hybrid DFT (HSE06) gives GeSiSbS glass (atomic ratio Ge:Si:Sb:S = 31:11:10:48) (remark: a learned potential made the glass) a calculated band gap excluding tail states of 2.160 eV. hybrid DFT (HSE06) gives SiSbTeSe glass (atomic ratio Si:Sb:Te:Se = 8:22:46.9:23.1) (remark: a learned potential made the glass) a calculated band gap excluding tail states of 1.533 eV. hybrid DFT (HSE06) gives GeTeS glass (atomic ratio Ge:Te:S = 23:9.2:67.8) (remark: a learned potential made the glass) a calculated band gap excluding tail states of 2.630 eV. hybrid DFT (HSE06) predicts that amorphous As21Si10Se42.8Te26.2 (remark: a learned potential made the glass) has a calculated band gap excluding tail states of 1.926 eV. hybrid DFT (HSE06) predicts that amorphous Sb24Ge17Si15Se44 (remark: a learned potential made the glass) has a calculated band gap excluding tail states of 1.797 eV. hybrid DFT (HSE06) gives amorphous As16Si9Se45Te30 (remark: a learned potential made the glass) a calculated band gap excluding tail states of 1.862 eV. hybrid DFT (HSE06) predicts that SiAsTeSe glass (atomic ratio Si:As:Te:Se = 12:22:52.8:13.2) (remark: a learned potential made the glass) has a calculated band gap excluding tail states of 1.621 eV. hybrid DFT (HSE06) gives GeAsTeSe glass (atomic ratio Ge:As:Te:Se = 10:35:19.2:35.8) (remark: a learned potential made the glass) a calculated band gap excluding tail states of 1.835 eV. hybrid DFT (HSE06) predicts that amorphous Ge37Te63 (remark: a learned potential made the glass) has a calculated band gap excluding tail states of 1.202 eV. hybrid DFT (HSE06) predicts that GeSbTeS glass (atomic ratio Ge:Sb:Te:S = 20:9:41.9:29.1) (remark: a learned potential made the glass) has a calculated band gap excluding tail states of 1.666 eV. hybrid DFT (HSE06) predicts that amorphous Sb19Si18Te38.4Se24.6 (remark: a learned potential made the glass) has a calculated band gap excluding tail states of 1.869 eV.